Calculated properties

Ca1 Ga5 Pd3 in Cmcm / DFT-r2SCAN / plasma frequency: 4.17 eV / rms Fermi velocity: 6.36 ×10⁵ m/s / resistivity times mean free path: 19.2 ×10⁻¹⁶ Ω m² / lowest plasma frequency: 2.75 eV / highest plasma frequency: 5.16 eV / resistivity times mean free path along best axis: 13.6 ×10⁻¹⁶ Ω m²
Ni1 Pt4 V1 in Cmmm / DFT-r2SCAN / mean Bader charge (V): 1.45 e / mean Bader charge (Ni): 0.26 e / mean Bader charge (Pt): -0.43 e
Ca2TmBiO6 in R3 / r2SCAN shifted to the HSE06 gap / refractive index at 589 nm (across c): 2.06 / refractive index at 589 nm (along c): 2.03
MgHgSe2 in C2/m / r2SCAN+rVV10 / energy above hull: 75 meV/atom / cohesive energy: 2.78 eV/atom / density: 6.54 g/cm³ / formation energy with spin-orbit coupling: -0.790 eV/atom
Pt2 Rh1 Zn1 in P4/mmm / DFT-r2SCAN / electrons per atom (filled shells, Rh 4d): 8.2 / band centre from the Fermi level (filled shells, Rh 4d): -2.74 eV / electrons per atom (filled shells, Pt 5d): 9.1 / band centre from the Fermi level (filled shells, Pt 5d): -3.47 eV / electrons per atom (filled shells, Zn 3d): 10 / band centre from the Fermi level (filled shells, Zn 3d): -7.38 eV
F7 Pr1 Pt1 in P2<sub>1</sub>/c / DFT-r2SCAN / electrons per atom (filled shells, Pr 5d): 0.9 / band centre from the valence band top (filled shells, Pr 5d): -3.74 eV / electrons per atom (filled shells, Pt 5d): 7.3 / band centre from the valence band top (filled shells, Pt 5d): -3.15 eV / electrons per atom (filled shells, F 2p): 5.5 / band centre from the valence band top (filled shells, F 2p): -3.23 eV
Br6 Gd1 In2 Na1 in C2 / DFT-HSE06 / theoretical least direct gap: 3.56 eV
Ca3 Rh2 Si2 in Pbcm / DFT-r2SCAN / volume: 21 Å³ per atom